Simulation summary

DFT-LDA predicts that the (110) face of Mn2IrAl in No. 216 (4.1 Å film) has an electron work function of 4.16 eV.
SevenNet-l3i5 (machine-learned potential) predicts that the (100) surface of Hf2Ge in I4/mcm (6.5 Å film) has a surface energy σ of 2.10 J/m2.
PET-OMat-S (machine-learned potential) gives Ba4NiPt7P12 in No. 2 a compression modulus of 84 GPa.
GGA-PBEsol gives a Sb substitutional on Fe (SbFe) in FeSi2 in No. 123 (1 in 8) a substitution energy E_sub of 6.98 eV.
mBEEF predicts that the (010) surface of Ga3NPAs in Imm2 (7.4 Å film) has a CBM depth below vacuum of 4.73 eV.
GGA-PBEsol predicts that a Pb substitutional on Mg (PbMg) in MgIn2 in No. 139 (1 in 9) has a cell length a of 3.344 Å, a cell length c of 12.92 Å, an average distance from the dopant site to its 12 nearest neighbors of 3.272 Å and a relative change in mean atomic volume of 2.063 %.
vdW-DF2 predicts that the (100) surface of Ta7Nb in I4/mmm (9.3 Å film) (remark: doubtful) has a density of states within about 0.2 eV of the Fermi energy of 1.377 states/eV per atom.
GGA-PBEsol gives the (0001) surface of Co3Pd in P63/mmc (8.2 Å film) a density of states within about 0.2 eV of the Fermi energy of 0.743 states/eV per atom and a highest spin moment of any atom of 1.844 Bohr magnetons.
r²SCAN+D3(BJ)-ATM predicts that H substituting for O in scheelite-type YVO4 in I41/a (12.5% H) has a total magnetization of the cell of 1 Bohr magnetons and a highest spin moment of any atom of 0.763 Bohr magnetons.
r²SCAN predicts that a neutral Ir-site vacancy (VIr) (site 1 of 2) in CrIr2Rh in No. 119 (32-atom cell) (remark: doubtful) has a total magnetization of the cell of 15.98 Bohr magnetons.
PET-OMat-S (machine-learned potential) predicts that a Ga substitutional on Hg (GaHg) in In4HgSeTe2 in No. 10 (1 in 4) has a substitution energy E_sub of 0.31 eV.
GGA-PBEsol predicts that Cu2CdGeSe3S in No. 8 has an E_form of -0.35 eV/atom.